## CuCd2AlS4 (I-4), temperature: 300
DFT (r2SCAN) results
largest principal value of the r2SCAN BTE lattice thermal conductivity tensor at 300 K: 5.66 W/(m K)
r2SCAN-BTE orientationally averaged lattice thermal conductivity at 300 K in the isotopically pure limit: 5.51 W/(m K)
Γ_4ph/Γ_total of heat-carrying phonons at 300 K (r2SCAN, BTE): 17.5 %
phonon MFP at 50% of cumulative κL at 300 K from the Boltzmann transport equation with r2SCAN: 165.9 nm
κph,a (300 K, r2SCAN BTE): 5.66 W/(m K)
component of the lattice thermal conductivity tensor along b at 300 K (DFT-r2SCAN, BTE): 5.66 W/(m K)

## AgZnGaTe3 (110) (I-42d)
r2SCAN+rVV10 results
γ_surf: 0.40 J m-2

## Mg14SnBi (P-6m2)
DFT (r2SCAN) results
volume: 22.9 Å³ per atom

## As4S5 (P2_1)
hybrid DFT (HSE06) results
computed direct gap Eg^dir: 2.61 eV

## Ta3Al2C (P4_132)
DFT (r2SCAN) results
E_form: -0.53 eV/atom

## CaDy4Zn5 (P4/mmm)
PBEsol with the coupling to phonons results
Sommerfeld coefficient: 42.14 mJ/(mol K²)

## Ti10Ga3Sb3 (P-62m)
DFT (r2SCAN) results
D_calc: 6.23 g cm⁻³
E_hull (compound itself excluded from the hull): 48 meV/atom
cohesive energy per atom: 4.48 eV/atom
DOS at EF: 0.61 per eV per atom

## Ti2ZnIn (P4/mmm), (111) surface
DFT (r2SCAN) results
workfunction: 4.27 eV

## orthorhombic MgGeN2 (Pna21), element: Mg
an NMR calculation (GIPAW in PBEsol, calibrated on measured shifts) results
mean shift of ²⁵Mg: 67.7 ppm

## orthorhombic Ag2SO4
DFT (r2SCAN) results
computed direct gap Eg^dir: 1.95 eV

## Pr3GaSe2 (Immm)
DFT (r2SCAN) results
D_calc: 6.40 g cm⁻³
E_hull (compound itself excluded from the hull): 13 meV/atom
DOS at EF: 0.25 per eV per atom

## Sc3SbSe2 (C2/c)
DFT (r2SCAN) results
average interband ε2 from 800 to 2500 nm: 6.0
volume-normalized absorption cross-section of a small spherical particle in water, averaged over λ = 700–1350 nm: 17.7 μm² per μm³
volume-normalized absorption cross-section of a small spherical particle in water, averaged over λ = 400–700 nm: 15.4 μm² per μm³

## Cu2InAlSe4 (I-4)
hybrid DFT (HSE06) results
computed direct gap Eg^dir: 1.50 eV
D_calc: 5.19 g cm⁻³
E_hull (compound itself excluded from the hull): 3 meV/atom

## Zr3In2Al (P4/mmm)
DFT (r2SCAN) results
volume: 21.0 Å³ per atom

## Li2EuGeSe4 (I-42m)
Boltzmann equation in r2SCAN results
proportion of the phonon thermal conductivity due to interband tunnelling at 300 K in r2SCAN: 5.47 %
mean phonon Γ/ω (r2SCAN, 300 K): 2.3 %

## Co3Ni (Pm-3m)
DFT (r2SCAN) results
average interband ε2 from 800 to 2500 nm: 35.3
volume-normalized absorption cross-section of a small spherical particle in water, averaged over λ = 700–1350 nm: 3.6 μm² per μm³
volume-normalized absorption cross-section of a small spherical particle in water, averaged over λ = 400–700 nm: 13.3 μm² per μm³

## La3Cu2 (I4/mmm)
DFT (r2SCAN) results
largest local moment: 0.18 Bohr magnetons
μ_0M_s: 0.00 T
magnitude of the spin polarization at the Fermi level: 0.00 %
energy gain of the FM state over the most stable alternative spin configuration: -7 meV per magnetic atom

## CdAlBiTe (R3m)
hybrid DFT (HSE06) results
lattice thermal conductivity along the most conductive direction at 300 K from the Boltzmann transport equation with HSE06: 7.61 W/(m K)

## Tl2Cd5Se8 (I-4m2), (301) surface
r2SCAN+rVV10 results
remark: may be polar
γ_surf: 0.51 J m-2

## Cu3AsO4 (103) (I-42m)
DFT (r2SCAN) results
remark: perhaps lowered by a distortion
γ_surf: 0.11 J m-2

## PSe2 (P2_1)
perturbation theory (r2SCAN) results
ion-clamped dielectric constant passed to AMSET: 8.3

## AgGa5Se4S4 (P-42m), start: r²SCAN
GW (G₀W₀@r2SCAN) results
computed bandgap: 1.85 eV

## Ba2LaNbO6 (C2/m)
a fit to the RPA's screening (on r2SCAN's bands) results
range-separation parameter: 1.38 Å⁻¹

## BaCaSn2 (Cmcm)
Ziman's formula (on r2SCAN's electron-phonon coupling, with PBEsol's spin-orbit correction) results
(1/ρ)(dρ/dT) of the phonon-limited resistivity at 300 K in r2SCAN with any SOC correction: 0.344 % per K

## BaSc2Si3O10 (P2_1/m)
hybrid DFT (HSE06) results
computed direct gap Eg^dir: 6.88 eV

## Cd5Te4S (I-4)
DFT (r2SCAN) results
volume: 33.0 Å³ per atom

## A15 Ta3Au
DFT (r2SCAN) results
E_form: -0.06 eV/atom

## alpha-Ag3VO4
r2SCAN+rVV10 results
net magnetization: 0.00 μ_B/atom

## Al2SiTe (Pna2_1), temperature: 300
r2SCAN+rVV10 results
lattice contribution to the c-axis thermal conductivity at 300 K from Boltzmann transport theory at the r2SCAN level: 11.16 W/(m K)
increase in lattice thermal conductivity on isotopic purification at 300 K (dispersion-corrected r2SCAN): 4.5 %

## CuZn2GaS4 (I-4)
DFT (r2SCAN) results
remark: without LO-TO splitting
highest-frequency Γ mode without LO–TO splitting: 358 cm⁻¹

## Ca2V2O7 (001) (P-1)
r2SCAN+rVV10 results
γ_surf: 0.70 J m-2

## Mn24Al5 (I-43m)
DFT (r2SCAN) results
volume: 13.5 Å³ per atom